Calculated properties

Task: estimate the r²SCAN-D4/SMD//B3LYP-D4 result for the aqueous cleavage of the Si-Si bond of SiF3-SiH2CH3 (a cluster model of carbon-doped silicon) by water (3 further explicit waters, in pure water, associative path) (remark: this method missed its lab check; a structure keeps a stray imaginary mode).
Answer: G(product complex) − G(separated reactants) at 25 °C -95.8 kJ/mol

Task: estimate the ωB97M-V/C-PCM//B3LYP-D4 result for Si-O cleavage by aqueous HF/H3PO4 in a Si(OSiH3)(OH)2-OH cluster representing SiO2 (3 further explicit waters, etchant at 1 mol/L, its parts already together, associative path) (remark: this method missed its lab check).
Answer: G(product complex) − G(separated reactants) at 25 °C 14.1 kJ/mol

Q: What does ωB97M-V/SMD//B3LYP-D4 give for the aqueous cleavage of the Ge-Ge bond of Ge(OH)3-GeH3 (a cluster model of germanium) by water (helped by NH3) (3 further explicit waters, etchant at 1 mol/L, associative path) (remark: this method missed its lab check)?
A: The G(product complex) − G(separated reactants) at 25 °C is 33.3 kJ/mol.

Q: What does LC-ωPBE-D3(BJ)/SMD//B3LYP-D4 give for the aqueous cleavage of the In-As bond of InCl2(H2O)-AsH2 (a cluster model of InAs) by HCl (3 further explicit waters, etchant at 1 mol/L, its parts already together, a path on which the metal first binds the new group) (remark: this method missed its lab check; includes the metal's uptake of water; the metal may hold too few waters)?
A: The G(product complex) − G(separated reactants) at 25 °C is -20.0 kJ/mol.

Task: estimate the LC-ωPBE-D3(BJ)/SMD//B3LYP-D4 result for the wet-etch step in which HCl(aq) cleaves the Ga-O bond of Ga(OH)2(H2O)-OIn(OH)2(H2O) (a cluster standing in for IGZO, ITO or another oxide of In, Ga, Zn or Sn) (3 further explicit waters, etchant at 1 mol/L, its parts already together, a path on which the metal first binds the new group) (remark: this method missed its lab check; includes the metal's uptake of water; the metal may hold too few waters; forms with a further bridge, which can be much lower, were left out).
Answer: G(product complex) − G(separated reactants) at 25 °C -73.1 kJ/mol

Task: estimate the ωB97M-V/SMD//B3LYP-D4 result for the silicon nitride wet-etch step in which aqueous H3O⁺ breaks the Si-N bond of the model cluster SiF3-N(SiH3)2 by acid hydrolysis (4 further explicit waters, etchant at 1 mol/L, associative path) (remark: this method missed its lab check; probably too high, as the hydronium must stay beside the bond).
Answer: G(product complex) − G(separated reactants) at 25 °C -8.3 kJ/mol

Task: estimate the r²SCAN-D4/SMD//B3LYP-D4 result for the aqueous cleavage of the Si-O bond of Si(OPO(OH)2)(OSiH3)2-OSiH3 (a cluster model of SiO2) by water (helped by H3PO4) (3 further explicit waters, etchant at 1 mol/L, associative path) (remark: this method missed its lab check).
Answer: G(product complex) − G(separated reactants) at 25 °C -1.7 kJ/mol

Task: estimate the ωB97M-V/C-PCM//B3LYP-D4 result for HF2⁻-induced Ge–O bond breaking in the oxidized-SiGe model compound Ge(OH)F2-OSiH3 in water (3 further explicit waters, etchant at 1 mol/L, associative path) (remark: this method missed its lab check).
Answer: G(product complex) − G(separated reactants) at 25 °C -57.3 kJ/mol

Q: What does PBE0-D3(BJ)/SMD//B3LYP-D4 give for the aqueous cleavage of the Si-N bond of Si(NH2)2(OH)-NH2 (a cluster model of silicon nitride) by OH⁻ with N(CH3)4⁺ (3 further explicit waters, etchant at 1 mol/L, its parts already together, associative path) (remark: this method missed its lab check)?
A: The G(product complex) − G(separated reactants) at 25 °C is -50.7 kJ/mol.

Q: What does r²SCAN-D4/SMD//B3LYP-D4 give for the aqueous cleavage of the Si-O bond of Si-OH at a corner of the cage Si4O6, whose other corners bear H (a cluster model of SiO2) by water (3 further explicit waters, in pure water, associative path) (remark: this method missed its lab check)?
A: The G(product complex) − G(separated reactants) at 25 °C is 9.1 kJ/mol.